Simulation summary

r²SCAN run on TaNbMnB4 (Imm2) finished: Nb NQCC (absolute value) = 29.8 MHz, highest NQR transition frequency for Nb = 4.90 MHz, electric field gradient Vzz at Mn = -2.01 ×10²¹ V/m², Mn-site field-gradient asymmetry parameter = 0.40, Mn NQCC (absolute value) = 16.0 MHz, highest NQR transition frequency for Mn = 4.67 MHz